| formula | space group | method | DOS within ~0.4 eV of EF [states/eV per atom] | mixing energy relative to MgYZn and InYZn in the P-62m structure [meV per atom] |
|---|---|---|---|---|
| Mg2InY3Zn3 | Amm2 | GGA-PBEsol | 0.644 | -25.59 |